amorphous Si69Al31 oxynitride with 12% N was studied in DFT-r2SCAN (remark: a learned potential made the glass), where its formation energy equals -2.675 eV atom⁻¹. Within DFT-r2SCAN, indium zinc germanium oxide glass (Zn/(In+Zn+Ge) = 0.32, Ge/(In+Zn+Ge) = 0.23) (remark: a learned potential made the glass) is found to have a static dielectric constant ε<sub>0</sub> of 12.3. aluminum silicon tantalum oxide glass (Si/(Al+Si+Ta) = 0.25, Ta/(Al+Si+Ta) = 0.06) was studied in DFT-r2SCAN (remark: a learned potential made the glass), where its formation energy equals -3.045 eV atom⁻¹. Within r2SCAN with HSE06's shift, Te-As-Ge glass (20 at.% As and 17 at.% Ge, balance Te) (remark: a learned potential made the glass) is found to have a RI at 1550 nm of 4.238. amorphous B80N20 at 1.775 g/cm³ was studied in r2SCAN+rVV10 (remark: a learned potential made the glass), where its Young's modulus of elasticity equals 144 GPa, its average number of nearest neighbors per atom equals 4.28, its bond length averaged over all bonds equals 1.666 angstrom, its formation energy equals -0.106 eV atom⁻¹ and its mean normal stress (positive in compression) equals -2.1 GPa. Within r2SCAN with HSE06's shift, Se-Sb-Ge-Te glass (20 at.% Sb, 17 at.% Ge and 6 at.% Te, balance Se) (remark: a learned potential made the glass) is found to have a RI at 1550 nm of 2.901. Within DFT-r2SCAN, amorphous Si68B24Al8 oxide (remark: a learned potential made the glass) is found to have a static dielectric constant ε<sub>0</sub> of 4.10. Within DFT-r2SCAN, amorphous Si74B26 oxynitride with 63% N (remark: a learned potential made the glass) is found to have a static dielectric constant ε<sub>0</sub> of 6.40.